{"compound": "PtNi3Ge2Si2", "space_group": "Pm, no. 6", "method": "DFT (PBE)", "volume [Å³ per atom]": 14}
{"compound": "Bi5SbSe4Te5", "space_group": "Cm, no. 8", "system": "(001) in-plane biaxial strain of +2.4%", "method": "GFN1-xTB (tight binding)", "volume [Å³ per atom]": 29}